Within PBEsol ΔSCF on r²SCAN geometries, Ge on Si's site next to interstitial Na in α-quartz SiO2 (P3221) (charge +1, atom: Na with 6 O at 2.18 to 2.50 Å and 2 Si at 2.79 to 2.82 Å, part of the defect) (remark: such values missed their lab check, which had only other elements) is found to have a core-level Na 1s binding-energy shift (relative to interstitial Na at charge +1) of -0.10 eV.

low-density amorphous InGaZnO₄ (4.75 g/cm³) with one O atom replaced by F (original O-site coordination: 1 Ga + 2 In at 1.81, 2.05 and 2.21 Å, respectively) was studied in HISS (remark: a learned potential made the glass; not checked against measurements; one site in one model; may include the glass's own relaxation), where its transition level below conduction band (+1/-1) equals -0.08 eV.